## Sr2MgSn [Fm-3m]
DFT-PBEsol results
lowest zone-center optical phonon frequency (negative if imaginary): 90.87 cm-1

## CaAuGa [Imm2], (100) surface, 9.0 Å film
DFT-PBEsol results
workfunction: 3.62 eV

## TaWN2 [Cmc21]
BEEF-vdW results
remark: doubtful: it includes the strain energy of another functional's geometry
formation enthalpy: -0.54 eV per atom

## YNiGa [Pnma], neutral nickel on the yttrium site (NiY), simulation box of 24 atoms
DFT-PBEsol results
D(E) averaged from about 0.4 eV below to about 0.4 eV above E_F: 0.661 states/eV per atom

## Cr5Te6Se2 [C2/m], neutral Se vacancy, 26-atom cell
TASK results
D(E) averaged from about 0.4 eV below to about 0.4 eV above E_F: 0.335 states/eV per atom
spin polarisation near the Fermi level: 64.72 %
net spin magnetic moment per cell: 30.32 μB
largest on-site spin moment: 3.756 μB

## ordered Cd0.8Hg0.2O [I4/m]
DFT-PBEsol results
formation enthalpy: -0.89 eV per atom

## NaNiO6I [P312]
DFT-HSE06 results
length of lattice vector a: 4.914 angstrom
unit-cell parameter c: 5.280 angstrom
mass density: 4.581 g/cm3
average distance from each atom to its closest neighbor: 1.922 angstrom
minimum interatomic distance: 1.856 angstrom
experimental value: a = 4.962, c = 5.148 Å (trigonal, powder diffraction)

## Sr3Mg2 [P4/mmm]
r2SCAN+SOC results
D(E) averaged from about 0.2 eV below to about 0.2 eV above E_F: 0.982 states/eV per atom

## CaCu2O3 [Pmmn], Mg substituting for Ca, 1 in 8
DFT-r2SCAN results
length of lattice vector a: 4.061 angstrom
lattice constant b: 9.991 angstrom
unit-cell parameter c: 3.509 angstrom
⟨d⟩ from the doped site to its 6 NNs: 2.169 angstrom
change in average atomic volume: -2.394 %

## ordered NbCoSi0.25Ge0.75 [P-43m]
DFT-PBEsol results
bulk modulus B_0: 201 GPa

## KTlTeSe4 [Cm], neutral tellurium monovacancy (VTe), 28-atom supercell, elemental reference states
DFT-PBEsol results
formation energy: 1.34 eV

## infinite-layer SrCuO2 [P4/mmm], N substituting for O, 1 in 16
DFT-r2SCAN results
energy of substitution: 4.70 eV

## ZrPt6Zn5 [Cmmm]
DFT-HSE06 results
calculated energy band gap: 0.00 eV

## NaPoSe2(110) surface [I41/amd], d_slab = 8.4 Å
DFT-r2SCAN results
surface energy per unit area: 0.32 J m-2

## Be3ZnTe4 [P-43m], B substituting for Be, 8.33% B
HISS results
remark: doubtful: the cells may be in different spin or electronic states, so their differences needn't come from the stated change
calculated largest spacing between adjacent energy levels near the Fermi level: 1.838 eV
calculated ε(lowest unoccupied) − ε(highest occupied): 0.320 eV

## LaCu2Zn4(101) surface [I4/mmm], d_slab = 8.0 Å
DFT-HSE06 results
calculated energy band gap: 0.00 eV